Simulation summary

crystal, space group, system, theory, remark, result
Ni₂Al₃, "P3̄m1, no. 164", "free-standing (112̄0) slab, 1.4 nm thick,, 7-layer slab", r2SCAN meta-GGA, -, density of states at the Fermi level 0.350 states/(eV atom)
CoAl, Pm-3m, "randomly placed interstitial O atoms, 11.8 per 100 lattice sites, begun with parallel moments", DFT (PBEsol), the interstitials may not be on their most stable site; not fully relaxed, density of states at the Fermi level 0.46 states/(eV atom)
Mo₄₈Si₁₂N₄₀ (amorphous), -, melt-and-quench method, r²SCAN on PBEsol geometries, a learned potential made the glass, density of states at the Fermi level 0.43 states/(eV atom)
cobalt monosilicide, "P2₁3, no. 198", "N atoms dispersed at random in the lattice interstices, 6.2 defects per 100 lattice sites, initialized ferromagnetically", DFT (PBEsol), -, density of states at the Fermi level 0.33 states/(eV atom)
iridium, "Fm3̄m, no. 225", "Zn randomly substituted for Ir, c = 5.8/100 per lattice site", r²SCAN on PBEsol geometries, -, density of states at the Fermi level 0.84 states/(eV atom)
scandium trialuminide, "Pm3̄m, no. 221", "free-standing (110) slab, 1.3 nm thick,, 9 atomic planes, Al termination on each side, ordered N adsorption on the top surface at 4.2 atoms nm⁻²", r2SCAN meta-GGA, -, density of states at the Fermi level (per atom of the conductor) 0.369 states/(eV atom)
cobalt metal, "P6₃/mmc, no. 194", "free-standing (0001) slab, 0.79 nm thick,, slab of 4 atomic layers, ordered F adlayer (9.6 atoms/nm²) on the top surface", DFT (PBEsol), a lower magnetic state may have been missed, density of states at the Fermi level (per atom of the conductor) 0.946 states/(eV atom)
Al₃Hf, "I4/mmm, no. 139", "free-standing [100] NW (diameter 0.81 nm), D0_22, 12-atom repeat unit (Al₉Hf₃)", PBEsol on rescaled r²SCAN geometries, functionals differ widely on its moments, density of states at the Fermi level 0.696 states/(eV atom)
RhSi, Pnma, "free-standing 0.61 nm diameter [100] nanowire, 12 atoms per repeat, as Rh6Si6", PBEsol on rescaled r²SCAN geometries, functionals differ widely on its moments, density of states at the Fermi level 0.899 states/(eV atom)
molybdenum monophosphide, "P6̄m2, no. 187", "free-standing (112̄0) slab, 0.65 nm thick,, slab of 4 atomic layers, ordered O adlayer (5.6 atoms/nm²) on the top surface", r2SCAN meta-GGA, "a lower magnetic state may have been missed; magnetic here, unlike the bulk, perhaps spuriously; functionals differ widely on its moments; another spin state competes", density of states at the Fermi level (per atom of the conductor) 0.304 states/(eV atom)
nickel, "Fm3̄m, no. 225", "free-standing (111) slab, 0.4 nm thick,, 2-layer slab", DFT (PBEsol), -, density of states at the Fermi level 1.76 states/(eV atom)
dicobalt silicide, "Pnma, no. 62", "Co randomly substituted for Si, 19% of Si sites or 6.2 defects per 100 total sites, initial magnetic moments parallel", LDA on PBEsol geometries, "any ferromagnetism of this host is weak, and may not be real", density of states at the Fermi level 0.86 states/(eV atom)
copper dialuminide, "I4/mcm, no. 140", "Si randomly substituted for Al, concentration 9% on the aluminum sublattice, 6.2 per 100 sites overall", LDA on PBEsol geometries, -, density of states at the Fermi level 0.31 states/(eV atom)
Os₂Al₃, "I4/mmm, no. 139", "free-standing [110] NW (diameter 0.99 nm), Al₁₅Os₁₀ per period, 25 atoms in total", PBEsol + non-self-consistent spin-orbit coupling on rescaled r²SCAN geometries, partly reconstructed from the ideal cut; functionals differ widely on its moments, density of states at the Fermi level 0.692 states/(eV atom)
nickel monosilicide, "Pnma, no. 62", "free-standing (001) slab, 1.11 nm thick,, 16 atomic layers thick, terminated on each side by Si 0.59 Å above the next Ni plane before relaxation, ordered top-side N adsorption at 5.9×10¹⁴ atoms/cm²", PBEsol on rescaled r²SCAN geometries, -, density of states at the Fermi level (per atom of the conductor) 0.457 states/(eV atom)
copper, "Fm3̄m, no. 225", "Mn randomly substituted for Cu, 2.9 defects per 100 lattice sites, initialized ferromagnetically", DFT (PBEsol), from only two cells, density of states at the Fermi level 0.34 states/(eV atom)
Ti₆₀Al₁₅O₂₅ (amorphous), -, melt-and-quench method, r²SCAN on PBEsol geometries, a learned potential made the glass, density of states at the Fermi level 0.69 states/(eV atom)
wolfram, "Im3̄m, no. 229", "Mo randomly substituted for W, c = 25.0/100 per lattice site", r²SCAN on PBEsol geometries, -, density of states at the Fermi level 0.45 states/(eV atom)
Pd₂Al₃, "P3̄m1, no. 164", "free-standing [0001] NW (diameter 0.97 nm), Al₁₄Pd₁₀ per period, 24 atoms in total", RPBE on rescaled r²SCAN geometries, -, density of states at the Fermi level 0.477 states/(eV atom)
tantalum(III) nitride, "P6̄m2, no. 187", "free-standing (101̄0) slab, 3.05 nm thick,, 24-atomic-layer slab, asymmetrically terminated, topmost layer Ta", PBEsol on rescaled r²SCAN geometries, -, density of states at the Fermi level 0.171 states/(eV atom)
tantalum heminitride, "P3̄m1, no. 164", "free-standing (0001) slab, 1.96 nm thick,, slab of 12 atomic layers cleaved to leave Ta 1.26 Å above the underlying N plane on each face", r2SCAN meta-GGA, -, density of states at the Fermi level 0.404 states/(eV atom)
Al3Y, P63/mmc, "randomly placed Al atoms on Y sites, 6.2 per 100 lattice sites, or 25% of the Y sites", DFT (PBEsol), -, density of states at the Fermi level 0.37 states/(eV atom)
tantalum monoarsenide, "I4₁md, no. 109", "free-standing (001) slab, 0.59 nm thick,, asymmetric slab of 4 atomic layers, ordered O adlayer (8.4 atoms/nm²) on the Ta-terminated top surface", PBEsol + non-self-consistent spin-orbit coupling on rescaled r²SCAN geometries, -, density of states at the Fermi level (per atom of the conductor) 0.377 states/(eV atom)
ZrN, Fm-3m, "free-standing 1.03 nm diameter [100] nanowire, 32 atoms per repeat, as Zr16N16", PBEsol on rescaled r²SCAN geometries, -, density of states at the Fermi level 0.579 states/(eV atom)